LaMg2NbN4 (space group P3_121, #152), temperature: 300 by DFT-r2SCAN -> κ_L along c at 300 K (r2SCAN-BTE) 2.94 W/mK
Na3TaNb2O6 (space group P-6m2, #187), temperature: 300 by DFT-r2SCAN -> κ_L along c at 300 K (r2SCAN-BTE) 4.40 W/mK
LaAlTeO6 (space group P-6c2), temperature: 300 by DFT-r2SCAN -> κ_L along c at 300 K (r2SCAN-BTE) 11.33 W/mK
Zn3NF3 (space group Pm-3m, #221), temperature: 300 by DFT-r2SCAN -> κ_L along c at 300 K (r2SCAN-BTE) 5.74 W/mK
ScTiSbO6 (space group P42nm), temperature: 300, grain: 20 by DFT-r2SCAN -> κ_L along c at 300 K (r2SCAN-BTE) 12.88 W/mK
Zn2InPS2 (space group Imm2, #44), temperature: 300 by r²SCAN+rVV10 -> κ_L along c at 300 K (r2SCAN-BTE) 20.56 W/mK
IrAsS (space group R3m, #160), temperature: 300 by r²SCAN+D4 -> κ_L along c at 300 K (r2SCAN-BTE) 35.33 W/mK
ordered BeTe0.8Se0.2 (space group I-4m2, #119), temperature: 300 by r²SCAN+rVV10 -> κ_L along c at 300 K (r2SCAN-BTE) 27.42 W/mK